DFT results

Calculations on substitutional Y on the Mo site at the 1/2⟨111⟩ edge dislocation in Mo in Im-3m, cubic (dislocation with b = 1/2⟨111⟩ lying along ⟨112⟩ in the (110) slip plane, defect–image distance 7.7 Å along the line) with PBEsol yield a distance from Y to its nearest atom (at the core) of 2.81 Å, a Löwdin charge of Y (at the core) of -0.28 e, a distance of its best site from the core's centre of 1.7 Å and an excess Voronoi volume of its best site in the clean core of 15.5 %.